Simulation summary

* rearranged configuration of F-bearing a-Al2O3 after HF adsorption at 3.6 molecules/nm², 1.11 nm² surface cell: HSE06//r²SCAN+rVV10 (remark: a rebuilt layer, which a real surface needn't reach; one patch of a glass that a learned potential made) valence-band maximum (VBM) of the upper half-slab on the absolute vacuum scale -9.23 eV, conduction band edge of the slab's upper half on the absolute (vacuum) scale -2.89 eV
* amorphous 2:1:2 indium-gallium-zinc oxide, Zn atom (bonded to 5 O; 3.01 Å from the defect) at an O vacancy (charge 0; the missing O was bonded to 2 Ga and 1 Zn; nearest metals Ga at 1.4 Å, Ga at 1.7 Å, Zn at 2.0 Å, Zn at 3.0 Å and In at 3.2 Å): DFT (r2SCAN) (remark: not checked against measurements; a learned potential made the glass; with the core hole its sign may differ) initial-state zinc 1s core-electron binding energy minus its mean value in the film without defects 0.18 eV, initial-state zinc 1s core-electron binding energy minus that of the same atom without the defect -0.13 eV
* gas-phase ion-pair dissociation e⁻ + SiH(NH2)2 → Si(NH2)2⁺ + H⁻ + e⁻: PBE0-D3(BJ)//ωB97X-D3(BJ) (remark: not checked against measurements) thermodynamic threshold (T = 0 K) 9.27 eV
* sodium chloride NaCl [Fm-3m], cleavage along the (210) plane, cleaved between atomic layers 1.25 Å apart, each surface terminated by both Na and Cl: DFT (r2SCAN) (remark: not checked against measurements) Griffith work of fracture after relaxation in a 1×1 in-plane cell (both fracture surfaces together) 0.649 J/m2, unrelaxed work of separation (both surfaces combined) 0.713 J/m2, critical cleavage stress σ_c for rigid separation 4.16 GPa, opening δ at σ_max 0.6 Å, rigid separation energy per cut bond 0.26 eV
* layered hexagonal (held flat) AlN with Ca on 33.3% of the cation sites and Ta on 16.7% of the cation sites, stress-free, one quasi-random Al24Ca16Ta8N48 cell: r²SCAN+rVV10 mean Al charge state from Bader partitioning, positive for electron loss 2.48 e, mean Ta charge state from Bader partitioning, positive for electron loss 2.51 e, mean Ca charge state from Bader partitioning, positive for electron loss 1.42 e, mean N charge state from Bader partitioning, positive for electron loss -2.13 e
* B4C [Cm], As interstitial defect (As_i): hybrid DFT (HSE06) d_min(As–B), q = -1 1.88 Å, d_min(As–B), q = -3 1.91 Å
* RhH(PF3)3 on Si-terminated MnP-type RhSi(011), axes b < a < c: r²SCAN+rVV10//rev-vdW-DF2 (remark: the same calculation in rev-vdW-DF2 missed its lab check) formation energy relative to Rh(s), HF(g), PH3(g) and H2(g) -8.90 eV
* W in place of one Si atom 5.4 Å below the Si-terminated C49-TiSi2(021) surface, axes a < c < b: r²SCAN+rVV10 on rescaled rev-vdW-DF2 geometries (remark: the same calculation in rev-vdW-DF2 missed its lab check on pure metals; the real surface would probably be partly covered by its own adatoms) reaction energy ΔE for host + W(s) → W-substituted host + Si(s) 1.94 eV